Simulation summary

crystal & space group & system & functional & remark & electron work function [eV] \\
\hline
(101) Ir$_4$CoAl$_5$ surface & P4/mmm & 11.6 Å thick & GGA-PBEsol & - & 4.22 \\
(100) YNiAl$_2$ surface & Cmmm & 4.2 Å thick & GGA-PBEsol & - & 3.86 \\
(110) Ba$_5$Ag surface & P4/mmm & 11.7 Å thick & GGA-PBEsol & - & 2.37 \\
Mg$_4$Pt$_2$GaGe & - & thin film exposing the (11$\bar{2}$0) face, thickness t ≈ 11 Å (ordered-cell indices), Ag substitution at the outermost Mg sites & HISS & - & 4.67 \\
(001) Pd$_6$AuIn$_5$ surface & Immm & 6.8 Å thick & GGA-PBEsol & - & 4.54 \\
(10$\bar{1}$0) MgZn2-type ScTc$_2$ surface & - & 13.5 Å thick & r2SCAN meta-GGA & - & 3.67 \\
MnNiSn & F-43m & (110) surface, 4.1 Å film & DFT-LDA & - & 4.27 \\
(100) Sc$_2$Mn$_2$CSi$_2$ surface & I4/mmm & 7.5 Å thick & r2SCAN meta-GGA & - & 3.76 \\
CaGaAl$_2$ & - & thin film exposing the (001) face, ~11 Å thick, indexed on the ordered crystal's axes & DFT-LDA & - & 3.66 \\
(11$\bar{2}$0) Pd$_2$AsTe surface & P$\bar{6}$m2 & 6.0 Å thick & HSE06 hybrid DFT & - & 4.94 \\
AuZn5 & P-62m & (10-10) surface, 8.2 Å film & HSE06 hybrid DFT & - & 3.90 \\
(11$\bar{2}$0) CaScPt$_2$Ga$_2$ surface & P$\bar{3}$m1 & 8.7 Å thick & HSE06 hybrid DFT & - & 3.79 \\
(110) ordered Mg$_{0.5}$Zn$_{2.5}$Hf$_2$ surface & P4/mmm & 4.6 Å thick & HSE06 hybrid DFT & - & 4.00 \\
(10$\bar{1}$1) TaZn$_3$ surface & P6$_3$/mmc & 9.4 Å thick & HSE06 hybrid DFT & - & 4.35 \\
(10$\bar{1}$0) ScCo$_2$ surface & P6$_3$/mmc & 4.1 Å thick & HSE06 hybrid DFT & - & 2.99 \\
(110) NiFe$_2$Se$_4$ surface & C2/m & 9.9 Å thick & r2SCAN meta-GGA & doubtful & 5.44 \\